Calculated properties

We ran HSE06 on r²SCAN geometries on an In atom (neighbours O at 2.10, 2.13, 2.15, 2.15 and 2.23 Å; nearest metal Ga at 3.18 Å; 3.82 Å from the defect) at an O vacancy holding one H (charge 0; as H on metal; the missing O was bonded to 3 In and 1 Ga; nearest metals Ga at 1.8 Å, In at 2.2 Å, In at 2.4 Å, In at 2.8 Å and Ga at 3.0 Å) in In-Ga-O in the amorphous phase (In:Ga at. ratio 1:2) (remark: not checked against measurements; a learned potential made the glass; this method's Ga and In couplings were 30 to 70% too small in two measured radicals; the isotropic part lacks core polarization; this form is never the stable one in HSE06) and found that its isotropic hyperfine constant A_iso of ¹¹⁵In is 77.0 MHz, its principal ¹¹⁵In hyperfine coupling constant of least magnitude is 74.0 MHz, its principal ¹¹⁵In hyperfine coupling constant of intermediate magnitude is 75.0 MHz and its ¹¹⁵In hyperfine interaction along the principal axis of strongest coupling is 82.0 MHz.
When an In atom (neighbours O at 2.08, 2.17, 2.20 and 2.21 Å; nearest metal In at 3.11 Å; 1.81 Å from the defect) with the most spin in its sphere at an O vacancy (charge +1; the missing O was bonded to 2 In and 2 Ga; nearest metals In at 1.8 Å, Ga at 2.0 Å, In at 2.3 Å, Ga at 2.8 Å and Ga at 3.4 Å) in In-Ga-O in the amorphous phase (In:Ga at. ratio 2:1) is calculated with LAK on r²SCAN geometries (remark: not checked against measurements; a learned potential made the glass; it may ionize in a larger cell; the isotropic part lacks core polarization; this form is never the stable one in HSE06), the isotropic hyperfine constant A_iso of ¹¹⁵In is 2942 MHz, the principal ¹¹⁵In hyperfine coupling constant of least magnitude is 2866 MHz, the principal ¹¹⁵In hyperfine coupling constant of intermediate magnitude is 2868 MHz and the ¹¹⁵In hyperfine interaction along the principal axis of strongest coupling is 3092 MHz.
We ran r2SCAN meta-GGA on an In atom (neighbours O at 2.07, 2.13, 2.16, 2.29, 2.34, 2.35 and 2.63 Å; nearest metal In at 3.20 Å; 5.88 Å from the defect) at an O vacancy (charge +1; the missing O was bonded to 2 In, 1 Ga and 1 Zn; nearest metals Zn at 1.6 Å, In at 1.9 Å, In at 2.4 Å, Ga at 2.6 Å and Ga at 3.7 Å) in amorphous In-Ga-Zn oxide (In:Ga:Zn = 2:3:1) (remark: not checked against measurements; a learned potential made the glass; it may ionize in a larger cell; this method's Ga and In couplings were 30 to 70% too small in two measured radicals; the isotropic part lacks core polarization; this form is never the stable one in HSE06) and found that its isotropic hyperfine constant A_iso of ¹¹⁵In is 81.0 MHz, its principal ¹¹⁵In hyperfine coupling constant of least magnitude is 80.0 MHz, its principal ¹¹⁵In hyperfine coupling constant of intermediate magnitude is 80.0 MHz and its ¹¹⁵In hyperfine interaction along the principal axis of strongest coupling is 83.0 MHz.
We ran r2SCAN meta-GGA on an In atom (neighbours O at 2.01, 2.07, 2.12, 2.18 and 2.44 Å; nearest metal Zn at 3.00 Å; 4.78 Å from the defect) at an O vacancy (charge +1; the missing O was bonded to 2 In and 1 Zn; nearest metals In at 1.9 Å, In at 2.2 Å, Zn at 2.5 Å, Ga at 3.4 Å and Ga at 3.6 Å) in InGaZnO4 in the amorphous phase (remark: not checked against measurements; a learned potential made the glass; this method's Ga and In couplings were 30 to 70% too small in two measured radicals; the isotropic part lacks core polarization; this form is never the stable one in HSE06) and found that its isotropic hyperfine constant A_iso of ¹¹⁵In is 38.3 MHz, its principal ¹¹⁵In hyperfine coupling constant of least magnitude is 37.7 MHz, its principal ¹¹⁵In hyperfine coupling constant of intermediate magnitude is 38.1 MHz and its ¹¹⁵In hyperfine interaction along the principal axis of strongest coupling is 39.2 MHz.
We ran HSE06 on r²SCAN geometries on an In atom (neighbours O at 2.15, 2.16, 2.17, 2.23, 2.26 and 2.34 Å; nearest metal Ga at 3.10 Å; 4.9 Å from the defect) at an O vacancy holding one H (charge 0; as H on metal; the missing O was bonded to 2 Ga and 1 Zn; nearest metals Ga at 1.7 Å, Ga at 2.0 Å, Zn at 2.2 Å, Ga at 3.3 Å and Ga at 3.3 Å) in amorphous oxide with a metal composition of In:Ga:Zn = 1:4:1 (remark: not checked against measurements; a learned potential made the glass; it may ionize in a larger cell; this method's Ga and In couplings were 30 to 70% too small in two measured radicals; the isotropic part lacks core polarization; this form is never the stable one in HSE06) and found that its isotropic hyperfine constant A_iso of ¹¹⁵In is 259 MHz, its principal ¹¹⁵In hyperfine coupling constant of least magnitude is 256 MHz, its principal ¹¹⁵In hyperfine coupling constant of intermediate magnitude is 257 MHz and its ¹¹⁵In hyperfine interaction along the principal axis of strongest coupling is 266 MHz.
When an In atom (neighbours O at 2.08, 2.13, 2.13, 2.20 and 2.21 Å; nearest metal Zn at 3.03 Å; 3.76 Å from the defect) at interstitial H (charge 0; as H on metal; nearest metals Zn at 1.7 Å, Zn at 1.7 Å, Zn at 3.3 Å, Ga at 3.4 Å and In at 3.5 Å) in amorphous oxide with a metal composition of In:Ga:Zn = 1:1:4 is calculated with r2SCAN meta-GGA (remark: a learned potential made the glass; the structure isn't a minimum in HSE06; this method's Ga and In couplings were 30 to 70% too small in two measured radicals; the isotropic part lacks core polarization; this form is never the stable one in HSE06), the isotropic hyperfine constant A_iso of ¹¹⁵In is -52.9 MHz, the principal ¹¹⁵In hyperfine coupling constant of least magnitude is -52.3 MHz, the principal ¹¹⁵In hyperfine coupling constant of intermediate magnitude is -52.7 MHz and the ¹¹⁵In hyperfine interaction along the principal axis of strongest coupling is -53.8 MHz.
We ran HSE06 on r²SCAN geometries on an In atom (neighbours O at 2.06, 2.06, 2.07, 2.23 and 2.38 Å; nearest metal Ga at 3.05 Å; 3.43 Å from the defect) at an O vacancy (charge +1; the missing O was bonded to 1 In, 1 Ga and 1 Zn; nearest metals Ga at 1.7 Å, Zn at 2.0 Å, In at 2.5 Å, Ga at 3.1 Å and In at 3.4 Å) in amorphous oxide with a metal composition of In:Ga:Zn = 1:3:2 (remark: not checked against measurements; a learned potential made the glass; this method's Ga and In couplings were 30 to 70% too small in two measured radicals; the isotropic part lacks core polarization; this form is never the stable one in HSE06) and found that its isotropic hyperfine constant A_iso of ¹¹⁵In is -20.7 MHz, its principal ¹¹⁵In hyperfine coupling constant of least magnitude is -18.6 MHz, its principal ¹¹⁵In hyperfine coupling constant of intermediate magnitude is -21.4 MHz and its ¹¹⁵In hyperfine interaction along the principal axis of strongest coupling is -22.0 MHz.
When an In atom (neighbours O at 2.13, 2.17, 2.18, 2.21, 2.21 and 2.24 Å; nearest metal Zn at 2.96 Å; 4.85 Å from the defect) at an O vacancy (charge +1; the missing O was bonded to 1 In and 3 Zn; nearest metals In at 2.2 Å, Zn at 2.2 Å, Zn at 2.3 Å, Zn at 2.5 Å and Zn at 3.7 Å) in amorphous oxide with a metal composition of In:Ga:Zn = 2:1:2 is calculated with r2SCAN meta-GGA (remark: not checked against measurements; a learned potential made the glass; it may ionize in a larger cell; this method's Ga and In couplings were 30 to 70% too small in two measured radicals; the isotropic part lacks core polarization; this form is never the stable one in HSE06), the isotropic hyperfine constant A_iso of ¹¹⁵In is 124 MHz, the principal ¹¹⁵In hyperfine coupling constant of least magnitude is 123 MHz, the principal ¹¹⁵In hyperfine coupling constant of intermediate magnitude is 124 MHz and the ¹¹⁵In hyperfine interaction along the principal axis of strongest coupling is 125 MHz.
When an In atom (neighbours O at 2.00, 2.10, 2.20, 2.22 and 2.30 Å; nearest metal In at 3.18 Å; 2.34 Å from the defect) at an O vacancy (charge +1; the missing O was bonded to 3 In and 1 Ga; nearest metals Ga at 1.9 Å, In at 2.3 Å, In at 2.5 Å, In at 2.8 Å and In at 3.5 Å) in amorphous oxide with a metal composition of In:Ga:Zn = 10:1:1 is calculated with r2SCAN meta-GGA (remark: not checked against measurements; a learned potential made the glass; this method's Ga and In couplings were 30 to 70% too small in two measured radicals; the isotropic part lacks core polarization; this form is never the stable one in HSE06), the isotropic hyperfine constant A_iso of ¹¹⁵In is 163 MHz, the principal ¹¹⁵In hyperfine coupling constant of least magnitude is 140 MHz, the principal ¹¹⁵In hyperfine coupling constant of intermediate magnitude is 145 MHz and the ¹¹⁵In hyperfine interaction along the principal axis of strongest coupling is 203 MHz.
When an In atom (neighbours O at 2.07, 2.13, 2.21 and 2.22 Å; nearest metal Zn at 3.24 Å; 2.04 Å from the defect) with the most spin in its sphere at an O vacancy (charge +1; the missing O was bonded to 4 In; nearest metals In at 2.0 Å, In at 2.3 Å, In at 2.4 Å, In at 2.8 Å and Zn at 3.7 Å) in In-Zn-O in the amorphous phase (In:Zn at. ratio 2:1) is calculated with LAK on r²SCAN geometries (remark: not checked against measurements; a learned potential made the glass; the structure isn't a minimum in HSE06; it may ionize in a larger cell; the isotropic part lacks core polarization; this form is never the stable one in HSE06), the isotropic hyperfine constant A_iso of ¹¹⁵In is 4060 MHz, the principal ¹¹⁵In hyperfine coupling constant of least magnitude is 3958 MHz, the principal ¹¹⁵In hyperfine coupling constant of intermediate magnitude is 3960 MHz and the ¹¹⁵In hyperfine interaction along the principal axis of strongest coupling is 4261 MHz.
When an In atom (neighbours O at 2.10, 2.11, 2.14, 2.19 and 2.33 Å; nearest metal Zn at 2.90 Å; 1.91 Å from the defect) at an O vacancy (charge +1; the missing O was bonded to 2 In, 1 Ga and 1 Zn; nearest metals In at 1.7 Å, In at 1.9 Å, Ga at 2.2 Å, Zn at 3.0 Å and Ga at 3.4 Å) in amorphous In-Ga-Zn oxide (In:Ga:Zn = 3:1:2) is calculated with HSE06 on r²SCAN geometries (remark: not checked against measurements; a learned potential made the glass; it may ionize in a larger cell; this method's Ga and In couplings were 30 to 70% too small in two measured radicals; the isotropic part lacks core polarization; this form is never the stable one in HSE06), the isotropic hyperfine constant A_iso of ¹¹⁵In is 1011 MHz, the principal ¹¹⁵In hyperfine coupling constant of least magnitude is 961 MHz, the principal ¹¹⁵In hyperfine coupling constant of intermediate magnitude is 964 MHz and the ¹¹⁵In hyperfine interaction along the principal axis of strongest coupling is 1107 MHz.
We ran LAK on r²SCAN geometries on an In atom (neighbours O at 2.05, 2.14, 2.26 and 2.33 Å; nearest metal Zn at 2.76 Å; 2.83 Å from the defect) with the most spin in its sphere at an O vacancy holding one H (charge 0; as H on metal; the missing O was bonded to 3 In and 1 Zn; nearest metals Zn at 1.9 Å, In at 2.5 Å, Zn at 2.6 Å, In at 2.6 Å and In at 2.8 Å) in amorphous In-Ga-Zn oxide (In:Ga:Zn = 5:1:6) (remark: not checked against measurements; a learned potential made the glass; the structure isn't a minimum in HSE06; it may ionize in a larger cell; the isotropic part lacks core polarization; this form is never the stable one in HSE06) and found that its isotropic hyperfine constant A_iso of ¹¹⁵In is 3125 MHz, its principal ¹¹⁵In hyperfine coupling constant of least magnitude is 3069 MHz, its principal ¹¹⁵In hyperfine coupling constant of intermediate magnitude is 3073 MHz and its ¹¹⁵In hyperfine interaction along the principal axis of strongest coupling is 3231 MHz.
We ran LAK on r²SCAN geometries on an In atom (neighbours O at 2.12, 2.14, 2.17, 2.24 and 2.45 Å; nearest metal Ga at 3.09 Å; 2.21 Å from the defect) with the most spin in its sphere at an O vacancy (charge +1; the missing O was bonded to 2 In and 2 Ga; nearest metals Ga at 2.1 Å, In at 2.2 Å, In at 2.2 Å, Ga at 2.6 Å and Ga at 3.1 Å) in In-Ga-O in the amorphous phase (In:Ga at. ratio 1:5) (remark: not checked against measurements; a learned potential made the glass; the isotropic part lacks core polarization; this form is never the stable one in HSE06) and found that its isotropic hyperfine constant A_iso of ¹¹⁵In is 1850 MHz, its principal ¹¹⁵In hyperfine coupling constant of least magnitude is 1805 MHz, its principal ¹¹⁵In hyperfine coupling constant of intermediate magnitude is 1808 MHz and its ¹¹⁵In hyperfine interaction along the principal axis of strongest coupling is 1936 MHz.
When an In atom (neighbours O at 2.13, 2.14, 2.16, 2.19, 2.25 and 2.39 Å; nearest metal In at 2.98 Å; 5.56 Å from the defect) at an O vacancy holding one H (charge 0; as H on metal; the missing O was bonded to 1 In and 2 Zn; nearest metals Zn at 1.8 Å, Zn at 2.2 Å, Zn at 2.8 Å, In at 3.0 Å and Zn at 3.3 Å) in amorphous In-Ga-Zn oxide (In:Ga:Zn = 1:1:2) is calculated with HSE06 on r²SCAN geometries (remark: not checked against measurements; a learned potential made the glass; it may ionize in a larger cell; this method's Ga and In couplings were 30 to 70% too small in two measured radicals; the isotropic part lacks core polarization; this form is never the stable one in HSE06), the isotropic hyperfine constant A_iso of ¹¹⁵In is 175 MHz, the principal ¹¹⁵In hyperfine coupling constant of least magnitude is 172 MHz, the principal ¹¹⁵In hyperfine coupling constant of intermediate magnitude is 172 MHz and the ¹¹⁵In hyperfine interaction along the principal axis of strongest coupling is 182 MHz.
We ran r2SCAN meta-GGA on an In atom (neighbours O at 2.08, 2.13, 2.18, 2.28, 2.29 and 2.30 Å; nearest metal In at 3.26 Å; 4.43 Å from the defect) at an O vacancy (charge +1; the missing O was bonded to 2 In and 2 Ga; nearest metals Ga at 1.8 Å, Ga at 2.2 Å, In at 2.5 Å, In at 2.6 Å and In at 3.6 Å) in In-Ga-O in the amorphous phase (In:Ga at. ratio 3:1) (remark: not checked against measurements; a learned potential made the glass; it may ionize in a larger cell; this method's Ga and In couplings were 30 to 70% too small in two measured radicals; the isotropic part lacks core polarization; this form is never the stable one in HSE06) and found that its isotropic hyperfine constant A_iso of ¹¹⁵In is 98.0 MHz, its principal ¹¹⁵In hyperfine coupling constant of least magnitude is 96.0 MHz, its principal ¹¹⁵In hyperfine coupling constant of intermediate magnitude is 96.0 MHz and its ¹¹⁵In hyperfine interaction along the principal axis of strongest coupling is 101 MHz.
We ran HSE06 on r²SCAN geometries on an In atom (neighbours O at 2.00, 2.09, 2.19, 2.22 and 2.25 Å; nearest metal Zn at 3.02 Å; 3.99 Å from the defect) at interstitial H (charge 0; as H on metal; nearest metals Zn at 1.8 Å, Zn at 1.8 Å, Zn at 2.1 Å, Zn at 2.4 Å and Ga at 3.0 Å) in amorphous oxide with a metal composition of In:Ga:Zn = 1:3:6 (remark: a learned potential made the glass; the structure isn't a minimum in HSE06; this method's Ga and In couplings were 30 to 70% too small in two measured radicals; the isotropic part lacks core polarization; this form is never the stable one in HSE06) and found that its isotropic hyperfine constant A_iso of ¹¹⁵In is -41.5 MHz, its principal ¹¹⁵In hyperfine coupling constant of least magnitude is -40.0 MHz, its principal ¹¹⁵In hyperfine coupling constant of intermediate magnitude is -42.0 MHz and its ¹¹⁵In hyperfine interaction along the principal axis of strongest coupling is -42.3 MHz.
When an In atom (neighbours O at 2.04, 2.05, 2.15 and 2.15 Å; nearest metal In at 2.86 Å; 4.06 Å from the defect) at an O vacancy (charge +1; the missing O was bonded to 2 In and 2 Zn; nearest metals Zn at 2.1 Å, Zn at 2.2 Å, In at 2.3 Å, In at 2.6 Å and Zn at 3.3 Å) in In-Zn-O in the amorphous phase (In:Zn at. ratio 1:2) is calculated with r2SCAN meta-GGA (remark: not checked against measurements; a learned potential made the glass; it may ionize in a larger cell; this method's Ga and In couplings were 30 to 70% too small in two measured radicals; the isotropic part lacks core polarization; this form is never the stable one in HSE06), the isotropic hyperfine constant A_iso of ¹¹⁵In is 1216 MHz, the principal ¹¹⁵In hyperfine coupling constant of least magnitude is 1172 MHz, the principal ¹¹⁵In hyperfine coupling constant of intermediate magnitude is 1182 MHz and the ¹¹⁵In hyperfine interaction along the principal axis of strongest coupling is 1294 MHz.
We ran r2SCAN meta-GGA on an In atom (neighbours O at 2.03, 2.12, 2.14, 2.21 and 2.24 Å; nearest metal Zn at 3.04 Å; 4.92 Å from the defect) at an O vacancy holding one H (charge 0; as H on metal; the missing O was bonded to 2 In and 2 Zn; nearest metals In at 2.0 Å, Zn at 2.1 Å, In at 2.2 Å, Zn at 2.3 Å and Zn at 3.0 Å) in In-Zn-O in the amorphous phase (In:Zn at. ratio 1:1) (remark: not checked against measurements; a learned potential made the glass; it may ionize in a larger cell; this method's Ga and In couplings were 30 to 70% too small in two measured radicals; the isotropic part lacks core polarization; this form is never the stable one in HSE06) and found that its isotropic hyperfine constant A_iso of ¹¹⁵In is 71.0 MHz, its principal ¹¹⁵In hyperfine coupling constant of least magnitude is 61.0 MHz, its principal ¹¹⁵In hyperfine coupling constant of intermediate magnitude is 63.0 MHz and its ¹¹⁵In hyperfine interaction along the principal axis of strongest coupling is 89.0 MHz.
When an In atom (neighbours O at 2.06, 2.07, 2.10 and 2.12 Å; nearest metal Ga at 3.18 Å; 2.13 Å from the defect) at an O vacancy (charge +1; the missing O was bonded to 2 In and 1 Ga; nearest metals Ga at 2.0 Å, In at 2.1 Å, In at 2.2 Å, Ga at 3.7 Å and In at 3.7 Å) in In-Ga-O in the amorphous phase (In:Ga at. ratio 1:1) is calculated with LAK on r²SCAN geometries (remark: not checked against measurements; a learned potential made the glass; the isotropic part lacks core polarization; this form is never the stable one in HSE06), the isotropic hyperfine constant A_iso of ¹¹⁵In is 830 MHz, the principal ¹¹⁵In hyperfine coupling constant of least magnitude is 801 MHz, the principal ¹¹⁵In hyperfine coupling constant of intermediate magnitude is 806 MHz and the ¹¹⁵In hyperfine interaction along the principal axis of strongest coupling is 884 MHz.
We ran r2SCAN meta-GGA on an In atom (neighbours O at 2.06, 2.12, 2.21, 2.23, 2.28 and 2.57 Å; nearest metal In at 3.18 Å; 4.34 Å from the defect) at an O vacancy (charge +1; the missing O was bonded to 4 In; nearest metals In at 2.0 Å, In at 2.3 Å, In at 2.4 Å, In at 2.6 Å and In at 3.7 Å) in amorphous oxide with a metal composition of In:Ga:Zn = 5:1:3 (remark: not checked against measurements; a learned potential made the glass; it may ionize in a larger cell; this method's Ga and In couplings were 30 to 70% too small in two measured radicals; the isotropic part lacks core polarization; this form is never the stable one in HSE06) and found that its isotropic hyperfine constant A_iso of ¹¹⁵In is 130 MHz, its principal ¹¹⁵In hyperfine coupling constant of least magnitude is 129 MHz, its principal ¹¹⁵In hyperfine coupling constant of intermediate magnitude is 129 MHz and its ¹¹⁵In hyperfine interaction along the principal axis of strongest coupling is 133 MHz.
When an In atom (neighbours O at 2.11, 2.12, 2.12, 2.14 and 2.33 Å; nearest metal In at 3.19 Å; 3.94 Å from the defect) at an O vacancy holding one H (charge 0; as H on metal; the missing O was bonded to 3 In; nearest metals In at 2.1 Å, In at 2.5 Å, In at 2.5 Å, In at 3.3 Å and In at 3.6 Å) in In2O3 in the amorphous phase is calculated with LAK on r²SCAN geometries (remark: not checked against measurements; a learned potential made the glass; it may ionize in a larger cell; the isotropic part lacks core polarization; this form is never the stable one in HSE06), the isotropic hyperfine constant A_iso of ¹¹⁵In is 6.8 MHz, the principal ¹¹⁵In hyperfine coupling constant of least magnitude is -2.7 MHz, the principal ¹¹⁵In hyperfine coupling constant of intermediate magnitude is -3.6 MHz and the ¹¹⁵In hyperfine interaction along the principal axis of strongest coupling is 26.6 MHz.
We ran HSE06 on r²SCAN geometries on an In atom (neighbours O at 2.13, 2.16, 2.20, 2.21, 2.23 and 2.36 Å; nearest metal Ga at 3.16 Å; 2.63 Å from the defect) at interstitial H (charge 0; as H on metal; nearest metals Ga at 1.9 Å, In at 2.4 Å, In at 2.5 Å, In at 2.6 Å and Ga at 2.9 Å) in amorphous oxide with a metal composition of In:Ga:Zn = 3:2:1 (remark: a learned potential made the glass; this method's Ga and In couplings were 30 to 70% too small in two measured radicals; the isotropic part lacks core polarization; this form is never the stable one in HSE06) and found that its isotropic hyperfine constant A_iso of ¹¹⁵In is -48.9 MHz, its principal ¹¹⁵In hyperfine coupling constant of least magnitude is -46.7 MHz, its principal ¹¹⁵In hyperfine coupling constant of intermediate magnitude is -48.4 MHz and its ¹¹⁵In hyperfine interaction along the principal axis of strongest coupling is -51.7 MHz.
We ran HSE06 on r²SCAN geometries on an In atom (neighbours O at 2.13, 2.13, 2.14, 2.16, 2.22 and 2.44 Å; nearest metal Zn at 3.02 Å; 3.61 Å from the defect) at an O vacancy (charge +1; the missing O was bonded to 3 Ga; nearest metals Ga at 1.8 Å, Ga at 1.9 Å, Ga at 2.1 Å, Zn at 2.7 Å and Ga at 3.6 Å) in amorphous In-Ga-Zn oxide (In:Ga:Zn = 1:2:1) (remark: not checked against measurements; a learned potential made the glass; this method's Ga and In couplings were 30 to 70% too small in two measured radicals; the isotropic part lacks core polarization; this form is never the stable one in HSE06) and found that its isotropic hyperfine constant A_iso of ¹¹⁵In is 43.6 MHz, its principal ¹¹⁵In hyperfine coupling constant of least magnitude is 41.1 MHz, its principal ¹¹⁵In hyperfine coupling constant of intermediate magnitude is 41.6 MHz and its ¹¹⁵In hyperfine interaction along the principal axis of strongest coupling is 48.1 MHz.
We ran LAK on r²SCAN geometries on the metal with the most spin at an O vacancy (charge +1) in amorphous In-Ga-Zn oxide (In:Ga:Zn = 3:1:1) (remark: not checked against measurements; a learned potential made the glass; the isotropic part lacks core polarization; such forms are almost never the stable ones; some sites may ionize in a larger cell; some sites aren't minima in HSE06) and found that its isotropic ¹¹⁵In hyperfine coupling (mean over 16 sites where that is In) is 2481 MHz, its ¹¹⁵In isotropic hyperfine constant A_iso (lowest of the 16 sites at which that atom is In) is 1148 MHz, its ¹¹⁵In contact hyperfine constant (max over sites where that atom is In, N = 16) is 6808 MHz, its scatter (1σ) of the isotropic ¹¹⁵In hyperfine coupling (over 16 sites where that is In) is 1416 MHz, its isotropic ¹¹⁵In hyperfine coupling (mean over the 12 sites where it's bonded to 4 O) is 2391 MHz and its isotropic ¹¹⁵In hyperfine coupling (mean over the 3 sites where it's bonded to 5 O) is 1396 MHz.
We ran r2SCAN meta-GGA on an In atom (neighbours O at 2.13, 2.15, 2.17, 2.18, 2.19 and 2.22 Å; nearest metal Zn at 2.86 Å; 4.42 Å from the defect) at interstitial H (charge 0; as H on metal; nearest metals Zn at 1.8 Å, In at 2.0 Å, Zn at 2.8 Å, Zn at 2.9 Å and Zn at 3.0 Å) in In-Zn-O in the amorphous phase (In:Zn at. ratio 1:5) (remark: a learned potential made the glass; the structure isn't a minimum in HSE06; this method's Ga and In couplings were 30 to 70% too small in two measured radicals; the isotropic part lacks core polarization; this form is never the stable one in HSE06) and found that its isotropic hyperfine constant A_iso of ¹¹⁵In is -24.5 MHz, its principal ¹¹⁵In hyperfine coupling constant of least magnitude is -21.8 MHz, its principal ¹¹⁵In hyperfine coupling constant of intermediate magnitude is -25.8 MHz and its ¹¹⁵In hyperfine interaction along the principal axis of strongest coupling is -26.1 MHz.
When an In atom (neighbours O at 2.13, 2.16, 2.28, 2.29 and 2.39 Å; nearest metal Ga at 3.21 Å; 1.94 Å from the defect) with the most spin in its sphere at an O vacancy (charge +1; the missing O was bonded to 3 In and 1 Ga; nearest metals In at 1.9 Å, In at 2.0 Å, Ga at 2.4 Å, In at 2.8 Å and Zn at 3.3 Å) in amorphous oxide with a metal composition of In:Ga:Zn = 2:1:1 is calculated with LAK on r²SCAN geometries (remark: not checked against measurements; a learned potential made the glass; it may ionize in a larger cell; the isotropic part lacks core polarization; this form is never the stable one in HSE06), the isotropic hyperfine constant A_iso of ¹¹⁵In is 4006 MHz, the principal ¹¹⁵In hyperfine coupling constant of least magnitude is 3933 MHz, the principal ¹¹⁵In hyperfine coupling constant of intermediate magnitude is 3935 MHz and the ¹¹⁵In hyperfine interaction along the principal axis of strongest coupling is 4148 MHz.
We ran LAK on r²SCAN geometries on an In atom (neighbours O at 2.09, 2.12, 2.14, 2.19 and 2.23 Å; nearest metal Zn at 2.98 Å; 2.37 Å from the defect) at an O vacancy holding one H (charge 0; as H on metal; the missing O was bonded to 2 In and 2 Zn; nearest metals Zn at 2.0 Å, In at 2.1 Å, In at 2.4 Å, Zn at 3.0 Å and Zn at 3.1 Å) in amorphous In-Zn oxide (In:Zn = 1:3) (remark: not checked against measurements; a learned potential made the glass; the isotropic part lacks core polarization; this form is never the stable one in HSE06) and found that its isotropic hyperfine constant A_iso of ¹¹⁵In is -20.8 MHz, its principal ¹¹⁵In hyperfine coupling constant of least magnitude is -20.3 MHz, its principal ¹¹⁵In hyperfine coupling constant of intermediate magnitude is -20.5 MHz and its ¹¹⁵In hyperfine interaction along the principal axis of strongest coupling is -21.7 MHz.
We ran r2SCAN meta-GGA on an In atom (neighbours O at 2.11, 2.14, 2.30, 2.35, 2.39 and 2.56 Å; nearest metal Ga at 3.03 Å; 2.07 Å from the defect) at an O vacancy (charge +1; the missing O was bonded to 2 In and 1 Ga; nearest metals Ga at 1.7 Å, In at 2.0 Å, In at 2.1 Å, In at 3.1 Å and Ga at 3.2 Å) in amorphous In-Ga-Zn oxide (In:Ga:Zn = 4:2:3) (remark: not checked against measurements; a learned potential made the glass; this method's Ga and In couplings were 30 to 70% too small in two measured radicals; the isotropic part lacks core polarization; this form is never the stable one in HSE06) and found that its isotropic hyperfine constant A_iso of ¹¹⁵In is 1010 MHz, its principal ¹¹⁵In hyperfine coupling constant of least magnitude is 968 MHz, its principal ¹¹⁵In hyperfine coupling constant of intermediate magnitude is 970 MHz and its ¹¹⁵In hyperfine interaction along the principal axis of strongest coupling is 1093 MHz.
When an In atom (neighbours O at 2.10, 2.11, 2.12, 2.16 and 2.22 Å; nearest metal Ga at 3.08 Å; 2.45 Å from the defect) at an O vacancy (charge +1; the missing O was bonded to 2 In, 1 Ga and 1 Zn; nearest metals Ga at 1.8 Å, In at 2.3 Å, In at 2.4 Å, Zn at 2.5 Å and Ga at 3.2 Å) in amorphous oxide with a metal composition of In:Ga:Zn = 2:1:3 is calculated with r2SCAN meta-GGA (remark: not checked against measurements; a learned potential made the glass; it may ionize in a larger cell; this method's Ga and In couplings were 30 to 70% too small in two measured radicals; the isotropic part lacks core polarization; this form is never the stable one in HSE06), the isotropic hyperfine constant A_iso of ¹¹⁵In is 267 MHz, the principal ¹¹⁵In hyperfine coupling constant of least magnitude is 257 MHz, the principal ¹¹⁵In hyperfine coupling constant of intermediate magnitude is 258 MHz and the ¹¹⁵In hyperfine interaction along the principal axis of strongest coupling is 286 MHz.